uncovered (0001) face of ruthenium, F atom (bonded to C; F-C 1.35 Å; one of 2 alike) of intact adsorbed hexafluorobutadiene, surface coverage 0.99 nm⁻² by r2SCAN ΔSCF on r2SCAN+rVV10 geometries (remark: not checked against measurements) -> ΔE_B(F 1s) + Φ(adsorbate-free surface), relative to gaseous C4F6 F bonded to C at 1.31 Å -3.73 eV, initial-state part of the F 1s shift (relative to F bonded to C in gaseous C4F6, F-C 1.31 Å, after adding the adsorbate-free surface's work function) -0.98 eV, final-state (screening) part of the F 1s shift (relative to F bonded to C in gaseous C4F6, F-C 1.31 Å, after adding the adsorbate-free surface's work function) -2.75 eV